- Ir<sub>2</sub>Sb<sub>5</sub>O<sub>12</sub> (C2/m, no. 12): PBEsol Sb-site bond distance averaged over the first neighbor shell 2.353 Å
- C<sub>18</sub>H<sub>10</sub>Cl<sub>2</sub>Sb<sub>2</sub>O<sub>4</sub> (P2<sub>1</sub>/c, no. 14): r2SCAN+D3(BJ) Sb-site bond distance averaged over the first neighbor shell 2.130 Å
- Y2InGaAl3Sb7 (Cm, no. 8): r2SCAN Sb-site bond distance averaged over the first neighbor shell 2.749 Å
- beta-SbO<sub>2</sub> (C2/c, no. 15): PBEsol Sb-site bond distance averaged over the first neighbor shell 2.052 Å